{"compound": "V2O5(001) on top of MoO3(100)", "method": "r²SCAN+rVV10 with HSE06 band edges", "valence offset (film less substrate) [eV]": -0.292, "conduction offset (film less substrate) [eV]": -0.662}
{"compound": "V2O5(001) on top of MgCl2(0001)", "method": "r²SCAN+rVV10 with HSE06 band edges", "valence offset (film less substrate) [eV]": -0.852, "conduction offset (film less substrate) [eV]": -5.02}
{"compound": "CaF2(110) on top of ZnSiAs2(110)", "method": "r²SCAN+rVV10 with HSE06 band edges", "valence offset (film less substrate) [eV]": -5.63, "conduction offset (film less substrate) [eV]": 2.17}
{"compound": "cubic CuI(110) on top of CdSiAs2(101)", "method": "r²SCAN+rVV10 with HSE06 band edges", "valence offset (film less substrate) [eV]": -0.502, "conduction offset (film less substrate) [eV]": 0.600}